Calculated properties

We ran hybrid DFT (HSE06) on a Ga dangling-bond centre with two As and one O neighbours near the interface of Al2O3 and cation-terminated In0.5Ga0.5As(001) (distance into In0.5Ga0.5As from interface 1: 0.4 Å (upper cation-terminated (001) face of In0.5Ga0.5As, Al2O3 overlayer)) (remark: one site in one model; one charge is only metastable; this method failed its lab check on Si and SiC) and found that its vertical CTL from q = 0 to q = +1 with respect to the In0.5Ga0.5As VBM is 0.19 eV, its energy gained by relaxing the defect in charge state +1 from the geometry of charge state 0 is 0.65 eV and its configuration coordinate displacement ΔQ for the +1/0 transition is 4.9 amu^½ Å.